At the one-shot HSE06 on r2SCAN+rVV10 orbitals and geometries level, a freestanding ZrO2 membrane with (-111) faces and 8 cation layers, derived from the monoclinic P21/c polymorph (H2O adsorbed on both faces, 4 per 44 Å² on each) (remark: not checked against measurements; some molecules are loosely bound and turn easily; sensitive to the arrangement of H; the k-mesh can miss a band edge) shows an E_vac − E_VBM at the surface with the higher E_vac of 6.36 eV, an ionization energy of the surface with the lower vacuum level of 6.31 eV, a depth of the conduction band minimum below the higher of the two surface vacuum levels of 1.03 eV, a lower-vacuum-level-side electron affinity of 0.97 eV and a calculated band gap (counting any surface states) of 5.34 eV.